Calculations on orthorhombic chromium vanadate in Cmcm, no. 63 (element: Cr) with PBEsol+U+V yield a mean U_LR of 6.86 eV, a linear-response inter-site V averaged over the ligands of 1.33 eV and a fraction of d character at the top of the valence band in PBEsol+U+V of 12 %.
With PBEsol+U+V, we obtain for Mn8Ca7Si17O48 in P1, no. 1 (element: Mn) a mean U_LR of 6.63 eV, a linear-response inter-site V averaged over the ligands of 0.95 eV and a fraction of d character at the top of the valence band in PBEsol+U+V of 1 %.